Calculations on substitutional niobium on the hafnium site in monoclinic hafnium oxide (charge 0, spin 1/2, about C1 symmetry, nucleus: Hf with 7 O at 2.03 to 2.26 Å, 3.28 Å from the atom with the most spin) with DD-PBE0 on HSE06 geometries yield a net spin on the atom (in its Voronoi cell) of 0.000 electrons.